Calculated properties

Task: estimate the ωB97X-D3(BJ) result for gaseous dmp⁺ (singlet, rearranged, cation of: 3-dimethylaminopropyl radical).
Answer: shortest C-C distance 1.528 Å, shortest C-H distance 1.094 Å and shortest C-N distance 1.271 Å

Q: What does DFT-r2SCAN give for the Σ83 (735)[11-2] symmetric tilt grain boundary in rock-salt TiC?
A: The shortest C-C distance is 1.39 Å, the shortest C-Ti distance is 2.01 Å and the shortest Ti-Ti distance is 2.78 Å.

Q: What does DFT-r2SCAN give for C (Fd-3m) (pure shear stress on the (111) plane in the [1-10] direction)?
A: The shortest C-C distance (among the unstrained crystal's neighbours, at the highest stress) is 1.46 Å and the longest C-C distance (among the unstrained crystal's neighbours, at the highest stress) is 1.67 Å.

Task: estimate the DFT-r2SCAN result for the (11-25) twin boundary in WC-type WC.
Answer: shortest C-C distance 1.47 Å, shortest C-W distance 1.98 Å and shortest W-W distance 2.57 Å

Q: What does DFT-r2SCAN give for the Σ5 (210)[001] symmetric tilt grain boundary in rock-salt TaC?
A: The shortest C-C distance is 3.05 Å, the shortest C-Ta distance is 2.06 Å and the shortest Ta-Ta distance is 3.06 Å.

Task: estimate the rev-vdW-DF2 result for Mo2C (Pbcn).
Answer: shortest C-C distance 2.998 Å, shortest C-Mo distance 2.098 Å and shortest Mo-Mo distance 2.872 Å